α-quartz SiO2 (P3221), C_O-Zr_Si pair
functional: PBE0
remark: C_O–Zr_Si(+2) may not be converged
binding energy (positive if they attract) (C_O(+2) + Zr_Si(0) → C_O–Zr_Si(+2)): 1.20 eV

alpha-Al2O3 (R-3c), Va_O-Va_O pair
functional: HSE06
remark: v_O–v_O(-4) may not be converged; the host may rearrange around v_O–v_O(-4)
binding energy (positive if they attract) (Fermi level at the conduction band's bottom): 1.12 eV

alpha-quartz GeO2 (P3121), Si_Ge-Va_O pair
functional: r²SCAN
remark: Si_Ge–v_O(+2) may not be converged
binding energy (positive if they attract) (Si_Ge(0) + v_O(+2) → Si_Ge–v_O(+2)): -0.09 eV

monoclinic HfO2, Ca_Hf-La_Hf pair
functional: HSE06
binding energy (positive if they attract) (Ca_Hf(-2) + La_Hf(-1) → Ca_Hf–La_Hf(-3)): -0.30 eV

monoclinic ZrO2 (P21/c), Sr on Zr's site next to Sr on Zr's site
functional: r²SCAN
remark: the host may rearrange around Sr_Zr–Sr_Zr(-2); the host may rearrange around Sr_Zr(0)
binding energy (positive if they attract) (Sr_Zr(-2) + Sr_Zr(0) → Sr_Zr–Sr_Zr(-2)): 1.06 eV

h-BN (P63/mmc), Mg on B's site next to a vacancy of B
functional: HSE06
remark: Mg_B–v_B(+1) can rearrange into a lower defect; Mg_B–v_B can rearrange into a lower defect; v_B can rearrange into a lower defect
binding energy (positive if they attract) (Mg_B(+1) + v_B(0) → Mg_B–v_B(+1)): 3.28 eV

HfZrO4 (Pc), vacancy of O next to interstitial H, an ordered alloy
functional: PBE0
remark: the atom fills the vacancy
binding energy (positive if they attract) (v_O(0) + H_i(+1) → v_O–H_i(+1)): 2.56 eV

wurtzite GaN (P63mc), interstitial F next to interstitial H
functional: HSE06
remark: F_i–H_i can rearrange into a lower defect; F_i can rearrange into a lower defect
binding energy (positive if they attract) (F_i(0) + H_i(+1) → F_i–H_i(+1)): 0.81 eV
binding energy (positive if they attract) (F_i(-1) + H_i(+1) → F_i–H_i(0)): 1.40 eV

bixbyite In2O3 (Ia-3), Al_In-Mo_In pair
functional: HSE06
binding energy (positive if they attract) (Fermi level at the host's own trapped hole's level): -0.13 eV
binding energy (positive if they attract) (Fermi level at mid-gap): 0.17 eV
binding energy (positive if they attract) (Fermi level at the conduction band's bottom): -0.01 eV
binding energy (positive if they attract) (between neutral defects): -0.01 eV

C (Fd-3m), Ge on C's site next to a vacancy of C
functional: HSE06
binding energy (positive if they attract) (Ge_C(0) + v_C(+1) → Ge_C–v_C(+1)): 5.51 eV
binding energy (positive if they attract) (Ge_C(0) + v_C(0) → Ge_C–v_C(0)): 5.86 eV
binding energy (positive if they attract) (Ge_C(0) + v_C(-1) → Ge_C–v_C(-1)): 6.18 eV
binding energy (positive if they attract) (Ge_C(0) + v_C(-2) → Ge_C–v_C(-2)): 8.21 eV

diamond cubic Si, C_Si-Cu_i pair
functional: HSE06
binding energy (positive if they attract) (Fermi level at the valence band's top): -0.07 eV
binding energy (positive if they attract) (Fermi level at mid-gap): -0.07 eV

beta-Ga2O3 (C2/m), N_O-Ga_i pair
functional: HSE06
remark: N_O–Ga_i(+4) may not be converged
binding energy (positive if they attract) (N_O(+1) + Ga_i(+3) → N_O–Ga_i(+4)): -0.59 eV